First-principles data

## bare TiSi<sub>2</sub> (001) substrate (C54 phase), surface Ti atom (bonded to 8 Si, and to I of the adsorbate; 0.1 Å above the adsorbate-free surface's top heavy atom; one of 2 alike) beside intact adsorbed HfI4, coverage 0.64 per nm²
r²SCAN ΔSCF on r²SCAN+rVV10 geometries results
remark: its lab check passed, but had no case like this; the thin slab distorts; the surface is metastable, as it has a lower form; its calibration, in a metal, may not carry over
core-level Ti 2p3/2 binding energy (from the Fermi level, calibrated to one measured line): 453.98 eV

## amorphous Al2O3 on amorphous In3GaZn2O8, Ga atom (bonded to 4 O at 1.79 to 1.89 Å; 2.5 Å from the defect's centre; 0.7 Å into the amorphous In3GaZn2O8 from the interface) at an O vacancy with added H (charge +3; 2.2 Å into the amorphous In3GaZn2O8 from the interface) in a stack
r²SCAN ΔSCF on HSE06 geometries results
remark: atoms' shifts narrowly missed their lab check; one small model of the interface; includes a wider rearrangement of the stack; atoms move off their sites; the passivant doesn't stay bonded at the defect
core-level Ga 2p binding-energy shift (relative to the same atom without the defect): 0.75 eV

## antipolar Pbca ZrO<sub>2</sub> (100) slab in vacuum (8 cation layers), indexed on a 10.1 × 5.3 × 5.1 Å cell, bare
r²SCAN+rVV10 results
remark: this method missed its lab check
change from the bulk in the spacing between cation layers 1 and 2 (counted from the surface, mean of both faces): -2.1 %
change from the bulk in the spacing between cation layers 2 and 3 (counted from the surface, mean of both faces): 0.2 %
change from the bulk in the spacing between cation layers 3 and 4 (counted from the surface, mean of both faces): 0.0 %
change from the bulk in the spacing between cation layers 4 and 5 (counted from the surface, mean of both faces): 0.0 %

## fluorinated β-Ga2O3(010), with 11.6 F per nm², ligand transfer F* + BCl3 → Cl* + BFCl2, which hands Cl to a top Ga atom (originally bonded to 3 F and 2 O; already with 2 Cl in place of as many F), 1.37 nm² cell
RPBE//r²SCAN+rVV10 results
remark: not checked against measurements; the surface is metastable, as it has a lower form
adsorption energy before reaction (negative if bound): 0.20 eV

## a-InGaZnO<sub>4</sub> (low density, 5.53 g/cc), O atom (neighbours Ga at 2.12 Å (which has 5 O), In at 2.12 Å (6 O), In at 2.17 Å (5 O), In at 2.18 Å (4 O); 3.75 Å from the defect) at an O vacancy holding one H (charge 0; as H on metal; the missing O was bonded to 4 In; nearest metals In at 2.1 Å, In at 2.2 Å, In at 2.6 Å, In at 2.7 Å and Ga at 3.6 Å)
r2SCAN results
remark: a learned potential made the glass; this form is never the stable one in HSE06
net s spin on the atom (in its PAW sphere): 0.004 electrons
net p spin on the atom (in its PAW sphere): 0.053 electrons

## gaseous SbMe3, name: trimethylantimony
B2GP-PLYP-D3(BJ)//ωB97X-D3(BJ) results
remark: not checked against measurements
vertical ionization energy: 8.34 eV
adiabatic ionization energy: 7.84 eV

## (101) face of alpha-cristobalite SiO<sub>2</sub> carrying 4.9 hydroxyls per square nanometre as single silanols, C atom (in a molecule with no bond to the surface; bonded to 2 H, O and C) of intact adsorbed SiMe3(OEt), coverage 0.61 per nm²
PBEsol ΔSCF on r²SCAN+rVV10 geometries results
remark: its lab check passed, but had no case like this
core-level C 1s binding energy (from the vacuum level of the adsorbate-free surface, calibrated to one measured line): 292.01 eV

## gaseous Sn(nacnac)2, nacnac: N,N'-dimethyl-2,4-pentanediiminato
PBE0-D3(BJ) results
dipole moment: 1.80 D
HOMO energy: -5.22 eV
calculated HOMO-LUMO gap: 4.66 eV
zero-point energy: 1017.2 kJ/mol
standard entropy at 298 K: 651 J/(mol K)
harmonic wavenumber of the strongest infrared band: 1546 cm-1